First-principles data

Task: estimate the B3LYP-D4/C-PCM with 12 explicit outer waters result for the aqueous [Fe(NO3)(OH)(H2O)4] complex (octahedral, quintet, ligand bound by 1 O; ligand, in any protonation state: nitrate).
Answer: ⟨r(Fe–O_lig)⟩ 2.327 Å, mean Fe–O(hydroxido) bond length 2.004 Å, average Fe–Ow bond distance 2.195 Å, number of solute–H···OH₂ hydrogen bonds to the outer waters 8 and no. of H-bonds accepted from outer H₂O 7